DFT results

When subsurface N_i in Pt(111) (weakest-bound N at 10.6 atoms/nm² (5/cell), most stable site at 2.15–4.3 Å depth, others still adsorbed) is calculated with rev-vdW-DF2, the vibrational frequency of N in the fixed host (lowest of three modes) is 631 cm⁻¹, the vibrational frequency of N in the fixed host (middle of three modes) is 635 cm⁻¹ and the vibrational frequency of N in the fixed host (highest of three modes) is 658 cm⁻¹.

We ran rev-vdW-DF2 on atomic N on the Si-terminated C49-TiSi2(021) surface (axes a < c < b, 1.2 N atoms/nm², most stable site) (remark: the real surface would probably be partly covered by its own adatoms) and found that its vibrational frequency of N in the fixed host (lowest of three modes) is 306 cm⁻¹, its vibrational frequency of N in the fixed host (middle of three modes) is 365 cm⁻¹ and its vibrational frequency of N in the fixed host (highest of three modes) is 782 cm⁻¹.

We ran rev-vdW-DF2 on atomic N on the Mo/Si-terminated tetragonal MoSi2(110) surface (1.9 nitrogen atoms per square nanometre, energetically most favourable site) and found that its vibrational frequency of N in the fixed host (lowest of three modes) is 197 cm⁻¹, its vibrational frequency of N in the fixed host (middle of three modes) is 495 cm⁻¹ and its vibrational frequency of N in the fixed host (highest of three modes) is 763 cm⁻¹.